DFT results

When oxygen adsorbed on W(110) after dosing 10 L O<sub>2</sub> at 300 K is calculated with kinetic Monte Carlo on the mean of r²SCAN and BEEF-vdW, the O<sub>ads</sub> coverage is 0.64 ML.